First-principles data

Calculations on trigonal Pd2 Sn3 in P-3m1, no. 164 with WC yield a heat of formation of -0.37 eV/atom.